Task: estimate the r2SCAN on r2SCAN+rVV10 geometries result for a Cl atom (bonded to Cl, and to Si of the surface) of intact adsorbed Cl2 on bare β-Si3N4 (0001) surface (coverage 0.67 per nm²) (remark: the surface is metastable, as it has a lower form; at best metastable, as a reacted form is lower; less sure, as electrons probably drifted into a level that the hole pulls down).
Answer: Bader charge of Cl (with the core hole, counting its charge) 0.24 e and adsorbate's gain of Bader electrons with the core hole (which overstates the charge transfer) 0.52